Calculated properties

[r2SCAN] CoNiSi2 [Pmc21], (010) surface, 5.8 Å film: WF = 4.3 eV
[PBEsol] (001) NbMo2 surface [#139], 9.5 Å thick layer: WF = 4.0 eV
[PBEsol] Pd2AuIn2, (100) film, about 11 Å thick (on the ordered crystal's own axes): WF = 4.3 eV
[r2SCAN-L] BaIrPtGa2 [P4/nmm], (100) surface, 8.7 Å film: WF = 3.4 eV
[BEEF-vdW] (10-10) PtNi3 surface [#166], 5.3 Å thick layer: WF = 5.1 eV
[PBEsol] SrPt4Ga2 [P42/mnm], (001) surface, 10.0 Å film: WF = 4.3 eV
[PBEsol] Hf3ZrCN2 [R3m], (11-20) surface, 8.0 Å film: WF = 3.5 eV
[PBEsol] (001) Rb2TcBr2I4 surface [#12], 6.3 Å thick layer (remark: doubtful: a label or description may not fit the structure that was computed): WF = 5.1 eV